Calculated properties

harmonic transition-state theory on RPBE//rev-vdW-DF2 predicts that the bond scission step c-[CH(SiI2)CHCHCHCH]* → c-[CH(SiI)CHCHCHCH]* + I* on the Sc/Si termination of ScSi(010) (lattice constants c < a < b) (remark: only an estimate, as no saddle converged) has a log10 of the forward rate coefficient in s⁻¹ at 200 °C of 11.1, a log10 of the forward rate coefficient in s⁻¹ at 300 °C of 11.4, a log10 of the forward rate coefficient in s⁻¹ at 400 °C of 11.7 and a base-10 logarithm of the per-site reverse rate constant in s⁻¹ at 300 °C and unit coverages of -1.3.

LDA predicts that O-deficient, Lu-doped monoclinic HfO2 (P21/c), 6.25% of cation sites holding Lu and 1.56% of O sites empty for charge neutrality (εxx = εyy = +2% referred to the polar phase's (001) plane, this phase's own lowest-energy orientation, one SQS realization, Hf30Lu2O63) (remark: not checked against measurements) has an average low-frequency dielectric constant at constant strain of 17.0, an out-of-plane static dielectric constant at constant strain, long and twofold axes lying in the film plane of 19.4, an average ion-clamped dielectric constant ε∞ of 4.90, a lowest principal static dielectric constant at constant strain of 14.4, a median principal value of the static relative permittivity tensor, constant strain of 17.3 and a highest principal static relative permittivity at constant strain of 19.4.

r2SCAN on r2SCAN+rVV10 geometries predicts that a surface Si atom (bonded to Si and 2 Ge, and to N of the adsorbate; 0.4 Å below the adsorbate-free surface's top heavy atom) beside reacted trisilylamine (split into SiH3 (on Ge) and H6NSi2 (on Si)) on bare Si0.5Ge0.5(100) slab with surface dimers buckled in a p(2 × 2) pattern (adsorbed at an areal density of 0.82/nm²) (remark: one random arrangement of the alloy; other products may be lower) has a Si Bader charge (ground state) of 0.99 e and a Bader charge on core-ionised Si, counting the hole's positive charge of 0.13 e.

G0W0@ωB97X-D3(BJ)//ωB97X-D3(BJ) gives gaseous MoMeCl4 (name: tetrachloro(methyl)molybdenum) (remark: not checked against measurements) an ionisation energy of occupied level 13, counted from the highest, degenerate levels grouped of 14.5 eV, an ionisation energy of occupied level 14, counted from the highest, degenerate levels grouped of 15.4 eV, an ionisation energy of occupied level 15, counted from the highest, degenerate levels grouped of 22.9 eV, an ionisation energy of occupied level 16, counted from the highest, degenerate levels grouped of 24.6 eV, an ionisation energy of occupied level 17, counted from the highest, degenerate levels grouped of 25.1 eV and an ionisation energy of occupied level 18, counted from the highest, degenerate levels grouped of 25.8 eV.

optB86b-vdW on r2SCAN geometries gives interstitial silver (Ag_i) diffusion in columbium (Nb) (#229) (remark: not checked against measurements) a solution energy at the highest saddle point, relative to bulk Ag of 4.51 eV.

LAK on r2SCAN geometries gives an O atom (bonded to 4 In at 2.11 to 2.23 Å) in non-crystalline In2O3 (defect-free, melt-quenched sample 6) (remark: such values missed their lab check; a learned potential made the glass) a ¹⁷O NMR quadrupolar coupling parameter C_Q of 2.28 MHz.

GGA-PBEsol predicts that the band of the Si-H stretch of SiH3 bonded to O (the 2nd highest in wavenumber of 3 such; one mode per cell) at the reacting site before the step O-SiH3* + H2O → O-SiH2(OH)* + H2 (earlier: SiH3(NiPr2) binds at O-H and loses NiPr2 as HNiPr2) on amorphous InGaZnO4 with 6.9 OH per nm² (1.2 nm² cell) (remark: not checked against measurements; one small patch, and a learned potential made the glass; rough, from few k-points) has an absolute IR intensity A per cell (E ∥ surface, both directions summed) of 56 km/mol.

HISS predicts that a fluorine interstitial (F_i) in alpha-calcium difluoride (net magnetization 1 μB (q = 0), 0 μB (q = -1)) has a mass-weighted displacement ΔQ between charge states 0 and -1 of 3.35 amu^½ Å and a peak atomic displacement for the 0/-1 charge-state pair of 0.35 Å.

TASK gives interstitial H near the interface of Si2N2O on Si(001) (0.4 Å into the amorphous Si2N2O from interface 2, bonded to 1 N at charge +1, bonded to 1 N at charge -1) (remark: one site in one model; a metastable level in HSE06; the H stays a proton, with its electrons on the stack's own atoms; the same calculation in HSE06 missed its lab check) a thermodynamic transition level ε(0/-1) relative to the Si valence band maximum of 0.72 eV.

GGA-PBEsol gives bismuth at the [1-10] tilt Σ3 (111) symmetric coincidence-site-lattice grain boundary in BCC Mo (Γ = 1/0.69 atoms/nm²) (remark: the same calculation in r2SCAN missed its lab check) an E_seg,min (from a bulk Mo substitutional site, negative if bound) of -1.58 eV.

HSE06 on r2SCAN geometries predicts that interstitial titanium (Ti_i) diffusion in columbium carbide (NbC) (#225) (remark: not checked against measurements; a hybrid on so coarse a k-mesh is unreliable in a metal) has a barrier to long-range 3D migration of 0.84 eV.

r2SCAN molecular dynamics gives the recoil ejection of HfCl2 from the surface of amorphous HfO2 with 6.7 OH per nm², then modified (added HCl: 5.0 per nm²) (outward normal kick, whole HfCl2 moiety, anchored by 4 Hf-O and 1 Hf-Cl bonds, Hf 1.85 Å below the highest atom, 1.19 nm² cell, 0 K) (remark: not checked against measurements; may be off, as the trajectory didn't conserve energy well; may be lower, as a weaker kick's trajectory was cut short; a learned potential made the glass; the threshold for a recoil of one of its atoms alone could be quite different) an ejection threshold energy, Hf leaving as HfCl3(OH) of 6.94 eV.

rev-vdW-DF2 predicts that the band of the O-C stretch of CH3 bonded to O (2 modes per cell) at the reacting site after the step O-H* + Si(nPr)(OMe)3 → O-Si(nPr)(OMe)2* + MeOH on alpha-cristobalite SiO2 (101) surface carrying 4.9 × 10¹⁴ single silanols/cm² (cell area 1.6 nm²) (remark: not checked against measurements; the product may have lower forms) has an IR intensity per cell with the field normal to the surface of 220 km/mol.

PBEsol on r2SCAN geometries gives the recoil ejection of NH2 from the surface of NH2/NH3 (3:1) on AlN(0001), one ligand per top Al atom (center-of-mass impulse on NH2 along the outward normal, with its N atom 0.57 Å below the highest atom and 1 N-Al bond to the substrate, cell area 1.00 nm², T = 0 K) (remark: not checked against measurements) an unrelaxed binding energy of NH2 (cost of removal as a neutral unit, all atoms fixed) of 4.83 eV.

r²SCAN gives an In atom (neighbours O at 2.09, 2.16 and 2.17 Å; nearest metal Zn at 3.15 Å; 2.15 Å from the defect) with the most spin in its sphere at an O vacancy with one H 3.0 Å away (charge 0; as H on metal; the missing O was bonded to 2 Ga and 1 Zn; the metals nearest to the vacant site are Zn at 2.1 Å, In at 2.1 Å, In at 2.5 Å, Ga at 3.2 Å and Ga at 3.6 Å) in amorphous indium gallium zinc oxide with an atomic ratio of In:Ga:Zn = 2:3:1 (remark: a learned potential made the glass; this form is never the stable one in HSE06) a s-projected atomic spin population (PAW sphere) of 0.183 electrons, a p component of the local spin magnetization in the PAW sphere of 0.084 electrons and a nd↑ − nd↓ in the atom's PAW sphere of -0.004 electrons.

DD-RSH-CAM gives palladium on the gallium site (PdGa) in 3C-gallium monophosphide (remark: less sure for a partly filled d or f shell) a transition level ε(+/0) measured from the VBM of 0.44 eV, a transition level ε(+/0) measured down from the CBM of 1.87 eV, a transition level ε(0/-) measured from the VBM of 0.68 eV, a transition level ε(0/-) measured down from the CBM of 1.63 eV, a transition level ε(-/2-) measured from the VBM of 1.57 eV and a transition level ε(-/2-) measured down from the CBM of 0.74 eV.